Formula & Space group & Case & Theory & Result \\
\hline
alpha-Cl$_3$Ti & - & sheet, 2 layers & PBE+D3(BJ) & mean distance to the closest neighbouring atom 2.412 Å; separation of the outermost nuclei along the surface normal 8.721 Å; average interlayer spacing 5.899 Å \\
tetragonal NiPdSi$_2$ & P4mm & (110) surface, 9.1 Å film & PBEsol & mean distance to the closest neighbouring atom 2.348 Å; distance between the top and bottom atomic planes of the slab 6.918 Å; minimum distance between any two atoms 2.276 Å \\